Simulation summary

We ran LDA on r2SCAN+rVV10 geometries on a wurtzite AlN(0001) capacitor with short-circuited Al(110) electrodes (8 cation layers, fcc aluminum pseudomorphic to the film, single ferroelectric domain, abrupt junctions) (remark: the same calculation in HSE06 missed its lab check) and found that its n-type SBH (polarization away from the interface) is 2.05 eV, its EC − EF at the interface that the polarisation points towards is 2.09 eV, its hole barrier Φh at the interface with negative bound polarization charge is 2.27 eV and its hole barrier height for polarization directed toward the interface is 2.23 eV.
We ran r2SCAN ΔSCF on r2SCAN+rVV10 geometries on a Br atom (bonded to 3 Ru of the surface; one of 2 alike) of reacted SiBr4 (split into Br2Si (on O and Ru) and 2 × Br (on Ru)) on O(2×2)/Ru(0001) surface with hcp-site O at 1/4 ML coverage (surface coverage 0.99 nm⁻²) (remark: not checked against measurements; other products may be lower) and found that its Br 3d5/2 binding energy shift relative to Br bonded to Si in gas-phase SiBr4 (work function of the adsorbate-free surface added) is -2.42 eV, its initial-state part of BE(Br 3d5/2) + Φ(adsorbate-free surface) − BE(3d5/2 of Si-bonded Br in SiBr4 gas) is 0.65 eV and its final-state component ΔE_final of the Br 3d5/2 shift from Br bonded to Si in SiBr4 gas, after addition of the work function of the surface without adsorbate is -3.07 eV.
We ran ωB97M-V/SMD//B3LYP-D4 with 12 explicit outer waters and a learned potential's vibrations on the aqueous conversion of [SnF2(OH)]⁻ (trigonal pyramidal, singlet) to [SnF2(OH)(H2O)]⁻ (seesaw, singlet) (any H2O consumed or released counted as liquid water) (remark: not checked against measurements; unsure by about 10 kJ/mol) and found that its standard Gibbs energy change at 25 °C is 16.0 kJ mol⁻¹.
When La3Se4 (space group I-43d) (r2SCAN structure) is calculated with r2SCAN + Boltzmann transport with a constant mean free path (remark: this method missed its lab check; without dispersion, so weakly bound layers or chains may lie too far apart), the weak-field ordinary Hall coefficient at 295 K is -9.77 ×10⁻¹⁰ m³/C.